Calculated properties

crystal; system; theory; remark; isotropic ¹¹⁹Sn hyperfine coupling constant A_iso [MHz]; anisotropic ¹¹⁹Sn hyperfine coupling constant b (A∥ = a + 2b) [MHz]
rutile SnO2; Sc substituting for Sn, charge 0, spin 1/2, about Cs symmetry, nucleus: Sn with 6 O at 2.05 to 2.07 Å, 4.84 Å from the atom with the most spin, mean of 2 alike; DD-PBE0 on HSE06 geometries; the isotropic part lacks core polarization; 18.2; -1.00